DFT results

crystal	symmetry	case	method	mean distance to the closest neighbouring atom [angstrom]	film thickness t from the outermost nuclear positions [angstrom]	smallest interatomic separation [angstrom]
galena (lead sulfide)	Fm-3m, No. 225	(001) surface plane, 9.0-Å-thick slab	r2SCAN	2.879	5.776	2.869